Computed values

amorphous In-Ga-Zn-O (In:Ga:Zn = 1:2:1), O atom (bonded to 2 In and 1 Ga; 3.47 Å from the defect) at interstitial H (charge +1; as a hydroxyl; nearest metals Ga at 2.5 Å, Ga at 2.5 Å, Zn at 2.9 Å, In at 3.0 Å and In at 3.9 Å) | DFT-r2SCAN (remark: such values missed their lab check; a learned potential made the glass) | electric quadrupole coupling constant C_Q of the O-17 nucleus 5.72 MHz | EFG tensor asymmetry 0.26